First-principles data

formula	symmetry	system	observed	method	remark	result
WGeSi	I4mm	(100) surface, 6.5 Å film	-	LDA	-	electron work function 5.08 eV
(112̄0)-oriented KO₃Br surface	R3m, No. 160	8.9 Å slab	-	PBEsol	-	calculated min. direct gap 4.209 eV
1T-SnSe₂	-	isolated sheet, 1L	-	r2SCAN	doubtful: it includes the strain energy of another functional's geometry	enthalpy of formation -0.42 eV per atom
(1 1 0)-oriented zinc-blende AlAs surface	F4̄3m, No. 216	6.1 Å slab	AlAs (F-43m): ionisation energy 6 eV	PBE	-	ionization potential (IP) 5.36 eV